Simulation summary

| compound | system | functional | remark | result |
|---|---|---|---|---|
| O3 on clean sphalerite-structure ZnS(110) | coverage 0.82 × 10¹⁴ cm⁻², molecular state | r2SCAN+rVV10 | at best metastable, as a reacted form is lower in r2SCAN+rVV10 | d_min(O_ads-Zn_surf) 2.06 angstrom; maximum change in O–O bond length upon adsorption 0.073 angstrom |
| β-Ga2O3 | Be–Si defect pair (Be_Ga–Si_Ga), most favourable atomic arrangement for each defect charge | r²SCAN | its two charges lie on unlike sites or axes; not checked against measurements | ε(+/0) − E_v 0.04 eV; pressure coefficient of ε(+1/0) − E_V -4 meV/GPa; linear pressure coefficient of E_CBM − ε(+1/0) 49 meV/GPa |
| wurtzite polymorph of ZnO with S substituting for 2.08 of every 100 anions | stress: 0, cell: Zn48O47S, polarization switching: homogeneous, path: via layered hexagonal | LDA | the same calculation in r2SCAN+rVV10 missed its lab check; real films switch at far lower fields | intrinsic coercive field for forward switching, from the steepest slope of the energy path 20.7 MV/cm; intrinsic coercive field from the maximum slope of the switching path, backward 20.8 MV/cm |
| H-saturated Si(100)-2×1 (two H per dimer, one on each Si) | band of the Si-H stretch of SiH bonded to three Si (5 modes per cell) at the reacting site before the step Si-H* + Ir(acac)3 → Si-Ir(acac)2* + Hacac, 1.2 nm² surface cell | rev-vdW-DF2 | - | intensity-weighted average harmonic wavenumber 2082 cm-1 |